Computed values

Calculations on Au₃AgCa₂Ge₂S₈ in P2, no. 3 with DFT-r2SCAN (remark: doubtful: the cell and its end members may not have kept one structure) yield an alloy formation enthalpy from the I222 parent compounds CaAg₂GeS₄ and CaAu₂GeS₄ of 6.661 meV/atom.
Calculations on AuAg₃Ca₂Ge₂S₈ in P2, no. 3 with DFT-PBEsol (remark: doubtful: the cell and its end members may not have kept one structure) yield an alloy formation enthalpy from the I222 parent compounds CaAg₂GeS₄ and CaAu₂GeS₄ of 4.253 meV/atom.